Computed values

K2NiF4-type ZrBa₂S₄, interstitial S (Sᵢ) diffusion, path: the easiest | r²SCAN+rVV10 on a learned potential's paths | E_mig: 0.46 eV
Cu2HgGeSe2S2 (space group C2), Sb on Ge's site, in the growth that favours it most | r²SCAN with HSE06 band edges | energy of formation for net charge +1 with the electron chemical potential at the VBM: 0.59 eV | energy of formation for net charge 0 with the electron chemical potential at the VBM: 1.34 eV | energy of formation for net charge -1 with the electron chemical potential at the VBM: 2.31 eV
NbTi₄C₄(001) slab (space group I4/m, #87), NbTi4C4 termination above NbTi4C4 | r²SCAN | outward relaxation of surface Ti atoms relative to the slab center: -0.07 Å | outward relaxation of surface C atoms relative to the slab center: 0.07 Å | outward relaxation of surface Nb atoms relative to the slab center: -0.17 Å
BiO₂(201̄) slab (space group C2/c, #15), a half-occupied layer of Bi termination above 2 O, from the bulk band edges | HSE06 | ionisation energy: 6.57 eV
Ba₀.₅Sr₀.₅S₃ (space group P4̄2₁m, #113), random mixed crystal | r²SCAN+rVV10 | average nearest-neighbor distance d(Ba–S): 3.33 Å | average nearest-neighbor distance d(Sr–S): 3.28 Å
Mn₃BaO₆ (space group C2/m, #12) | r²SCAN+U | distance between the nearest manganese and oxygen atoms: 1.89 Å | distance between the nearest barium and oxygen atoms: 2.74 Å
PbCl2-type BaF₂(100) slab, F termination above F and 2 Ba, from the bulk band edges | r²SCAN | ionisation energy: 7.88 eV
pyrochlore Sn₂Lu₂O₇, Luᵢ center | r²SCAN with HSE06 band edges (remark: further charges may be stable) | N_unpaired (q = +3): 0.00 | N_unpaired (q = +2): 1